Calculated properties

Task: estimate the LAK result for trigonal barium titanium selenide [P3m1] (on the lattice of BaTiS3).
Answer: mean electron effective mass 0.92 electron masses

Task: estimate the r2SCAN result for triclinic GaAlSTeSe [P1] (-1.5% biaxial strain in the (100) plane, other dimensions held).
Answer: mean electron effective mass 0.33 electron masses

Q: What does HSE06 give for trigonal ordered Pb$_2$MgSe$_{2.5}$Te$_{0.5}$ [P$\bar{3}$m1] (+2.4% biaxial strain in the (11-20) plane, other dimensions held)?
A: The mean electron effective mass is 0.26 electron masses.

Q: What does PBEsol give for tetragonal MgInAlTe$_4$ [I$\bar{4}$]?
A: The mean electron effective mass is 0.40 electron masses.

Q: What does PBEsol give for rhombohedral ScCr$_2$AlO$_6$ [R3] (remark: doubtful)?
A: The mean electron effective mass is 2.33 electron masses.

Q: What does vdW-DF-C09 give for CsK3S2 [I-42d]?
A: The mean electron effective mass is 0.34 electron masses.

Task: estimate the MGGAC result for lithium niobate-type magnesium titanium trioxide (remark: doubtful).
Answer: mean electron effective mass 1.88 electron masses

Q: What does MS2 give for SiC [I-4]?
A: The mean electron effective mass is 0.29 electron masses.
Measurements on SiC (α, wurtzite, P63mc) find an electron mass of 0.6 m_e.

Q: What does r2SCAN give for BaFeCoP2O8 [R3]?
A: The mean electron effective mass is 3.84 electron masses.

Task: estimate the r2SCAN+D3(BJ) result for tetragonal Li$_4$NI [P4/nmm].
Answer: mean electron effective mass 0.31 electron masses

Task: estimate the LDA result for C8H7BrO2 [P-1] (at 4 GPa).
Answer: mean electron effective mass 5.51 electron masses

Q: What does PBEsol give for tetragonal LiZnCdGaSe$_4$ [I$\bar{4}$] (+1.5% biaxial strain in the (110) plane)?
A: The mean electron effective mass is 0.14 electron masses.

Q: What does r2SCAN+D3(BJ) give for C6Cl4O2 [P21/c] (+1.5% biaxial strain in the (001) plane, other dimensions held) (remark: doubtful)?
A: The mean electron effective mass is 4.06 electron masses.

Q: What does PBEsol give for monoclinic CaZn$_2$S$_3$ [C2/m] (remark: doubtful)?
A: The mean electron effective mass is 0.40 electron masses.

Task: estimate the PBEsol result for LiAg2VS3Se [Cm] (remark: doubtful).
Answer: mean electron effective mass 2.45 electron masses

Task: estimate the LDA result for monoclinic Ge₈H₁₉AlCl₂N₂ [P2₁] (remark: doubtful).
Answer: mean electron effective mass 2.02 electron masses